Formula; System; Method; Remark; Result
hydroxyl-covered wurtzite-type ZnO(0001) bearing 5.6 bridge-bonded OH groups per square nanometer; "Cl atom (bonded to Si; accepting an H bond from O) of intact adsorbed SiH2Cl2, coverage 0.92 per nm²"; r2SCAN+rVV10; "the slab has an unscreened polarization field; at best metastable, as a reacted form is lower; a bond of the surface opens"; "length of the Cl–Si bond 2.29 Å; H···acceptor distance of the hydrogen bond accepted from O 2.19 Å; vertical position with respect to the top non-H surface atom prior to adsorption 2.8 Å"
bare C54-TiSi2(001); C atom (bonded to 2 C and 2 Co) of intact adsorbed dicobalt hexacarbonyl tert-butylacetylene, coverage 0.64 per nm²; PBEsol ΔSCF on r2SCAN+rVV10 geometries; "its lab check passed, but had no case like this; the thin slab distorts; the surface is metastable, as it has a lower form; partly dissociated, with a bond stretched by over 18%"; C 1s binding energy (referenced to the Fermi level, calibrated to one measured line) 283.88 eV